hybrid DFT (HSE06) predicts that NaLa12Sn2VO24 in R3 has a calculated band-gap energy of 1.77 eV.

hybrid DFT (HSE06) predicts that Si4N5 in C2/m has a calculated band-gap energy of 3.83 eV.

DFT (r2SCAN) gives Ca3O(CO4) in Pnma a calculated band-gap energy of 5.46 eV.

hybrid DFT (HSE06) predicts that Mn12Ge11SiO36 in P1 has a calculated band-gap energy of 2.77 eV.

hybrid DFT (HSE06) predicts that Si13Se2 in P-4m2 has a calculated band-gap energy of 0.80 eV.

vdW-DF3-opt2 predicts that Hg(NH2)Cl in Pmma has a calculated band-gap energy of 2.48 eV.

HSEsol predicts that Cu16Zn8Sn8PTe7Se23Br in Cm has a calculated band-gap energy of 0.61 eV.

hybrid DFT (HSE06) gives KNa2PO4 in I-42m a calculated band-gap energy of 6.17 eV.